Task: estimate the DFT-r2SCAN result for the (210) surface plane of TiTaB2 (space group P2_1/m).
Answer: workfunction 4.36 eV

Task: estimate the DFT-r2SCAN result for the (112) surface of CaPt2Be2 (space group I4/mmm).
Answer: workfunction 3.78 eV

Task: estimate the r2SCAN+D4 result for the (0001) surface plane of Zr2CI2 (space group P-3m1).
Answer: workfunction 3.77 eV

Q: What does DFT-r2SCAN give for the (10-12) surface of MnFe6Ge2 (space group P-3m1)?
A: The workfunction is 3.78 eV.

Q: What does DFT-PBEsol give for the (121) surface of Mo3B4 (space group Immm)?
A: The workfunction is 4.87 eV.

Task: estimate the DFT-r2SCAN result for the (130) surface plane of Ti4GeN2 (space group Cmcm).
Answer: workfunction 3.79 eV

Task: estimate the DFT-PBEsol result for the (211) surface of Nb6AlSn (space group Pm-3).
Answer: workfunction 3.99 eV

In the lab, ZrN (Fm-3m) shows a work function of 3.9 eV.
Q: What does DFT-r2SCAN give for the (10-12) surface plane of zirconium nitride (space group P6_3/mmc)?
A: The workfunction is 3.55 eV.